First-principles data

With r2SCAN, we obtain for a Ga atom (bonded to 4 O; 2.95 Å from the defect) at an O vacancy (charge 0; the missing O was bonded to 1 Ga and 2 Zn; nearest metals Ga at 1.4 Å, Zn at 1.8 Å, Ga at 2.9 Å, Zn at 3.1 Å and Ga at 3.8 Å) in low-density a-InGaZnO4 (ρ = 5.53 g/cm³) (remark: such values missed their lab check; a learned potential made the glass; the sign means little, as η is near 1) a quadrupole coupling C_Q of ⁷¹Ga of 6.7 MHz and a field-gradient asymmetry η of 0.96.